Computed values

SiIN(C(CH3)(NCH3))(CH3) on the NiSi(010) surface terminated by both Ni and Si (axes b < a < c) was studied in rev-vdW-DF2, where its d(N_ads–Si_surf), shortest equals 1.76 angstrom, its d(C_ads–Si_surf), shortest equals 1.96 angstrom, its d(Si_ads–Ni_surf), shortest equals 2.31 angstrom, its shortest adsorbate-surface Si-Si bond length equals 2.35 angstrom, its maximum C-N bond length within the adsorbate equals 1.48 angstrom and its internal C-C bond length of the adsorbate equals 1.53 angstrom.